DFT results

Calculations on Al3Ti4N7 [P3m1] (spin-orbit: if heavy) with linear response in r²SCAN yield an electron-phonon coupling parameter λel-ph of 1.30.
Calculations on Mn16Ge3SbTe8 [C2/m] with r2SCAN yield a mean atomic volume of 25.3 Å^3/atom.
With r²SCAN+rVV10, we obtain for the (1 0 0) surface of (C2H6)(CH4)(HCl)2(PBrF2) [P1] an E_surf of 0.10 J/m2.
Calculations on Sc3Zr3FeInBi [P-6] with PBEsol yield a mass per unit volume of 6.82 g cm⁻³, a decomposition energy ΔEd (compound minus competing phases) of 27 meV atom⁻¹ and a total DOS at the Fermi energy of 1.21 per eV per atom.
Calculations on Fe3Co2NiSi2 [Amm2] with r2SCAN yield an elastic shear modulus of 47 GPa and a Young's modulus of 131 GPa.
With G0W0@r²SCAN, we obtain for Ge(TeO3)2 [P21/c] a theoretical Eg^dir (G0W0, no excitonic effects) of 6.20 eV.
Calculations on SrLaGaSnO6 [P21] (wavelength: 248, thickness: 2000, diameter: 50, bias: 3, gap: HSE06, bands: semilocal, hole mobility: 10.6, shift: 0.28) with AMSET (on r²SCAN's bands) (remark: with an input set by hand) yield a μe in the photodiode of 75.6 cm²/Vs.
Calculations on Y2MoO6 [Ccce] (start: r²SCAN, carriers: holes) with G0W0@r²SCAN (remark: or more) yield a G₀W₀ quasiparticle hole mass in the direction of largest mass of 50 m₀.
Calculations on Cs6Sn2O7 [P21/c] with r2SCAN yield a magnetic moment per atom of 0.00 μ_B/atom.
Calculations on Mg3Ta6O11 [P-3m1] with r2SCAN yield a ΔEf of -2.68 eV/atom.
With r²SCAN+rVV10, we obtain for Hf4Be2GeSiTe2 [Pmm2] a mean atomic volume of 19.0 Å^3/atom.
With r2SCAN, we obtain for Ca4NdO5 [C2/m] a width of the transparency window above the lowest plasmon of 3.12 eV, a width of the hyperbolic energy window of 0.48 eV, a C* of 51, a L* colour parameter of 44, a color coordinate a* of 38 and a b* component in CIE L*a*b* color space of 34.
Calculations on Cu2Ag6Zn3Si2 [I-43m] with r2SCAN yield a magnetic moment per atom of 0.00 μ_B/atom.
Calculations on Li2Mg4Si2Te [P-3m1] (carriers: holes, per-atom: 0.1) with r2SCAN yield a r2SCAN superconducting transition temperature at a doping of 0.1 holes per atom of 0.0 K, a Tc (anisotropic, r2SCAN, 0.1 holes/atom) of 0.0 K, a r2SCAN λep at a hole doping of 0.1 h⁺/atom of 0.25 and a logarithmic average phonon frequency ω_log at 0.1 holes per atom in r2SCAN of 21.7 meV.
With r2SCAN, we obtain for Sc6HfZr6TaN16 [R-3m] a ΔEf of -1.92 eV/atom.
With r2SCAN, we obtain for the DyTaN2(1 1 0) surface [Pnma] an E_surf of 1.86 J/m2.